DFT results

the gas-phase dissociative electron attachment e⁻ + W(OMe)3 → W(OMe)2 + OCH3⁻ was studied in PBE0-D3(BJ)//ωB97X-D3(BJ) (remark: not checked against measurements; a ground state's spin is unsure), where its thermochemical threshold at 0 K equals 2.18 eV.
the gas-phase dissociative ionization e⁻ + CF2=CFCH=CH2 → CH2CCFCF2 + H⁺ + 2 e⁻ (parent molecule: 1,1,2-trifluoro-1,3-butadiene) was studied in PBE0-D3(BJ)//ωB97X-D3(BJ), where its thermochemical threshold at 0 K equals 17.93 eV.
Within ωB97M-V//ωB97X-D3(BJ), the gas-phase ion-pair formation e⁻ + SiMe3(NH2) → SiMe2(NH2)⁺ + CH3⁻ + e⁻ (remark: not checked against measurements) is found to have a thermochemical threshold at 0 K of 9.46 eV.
Within B2GP-PLYP-D3(BJ)//ωB97X-D3(BJ), the gas-phase dissociative ionization e⁻ + As(CF3) → As⁺ + CF3 + 2 e⁻ (remark: not checked against measurements; an atom's spin-orbit lowering may be too small) is found to have a thermochemical threshold at 0 K of 11.94 eV.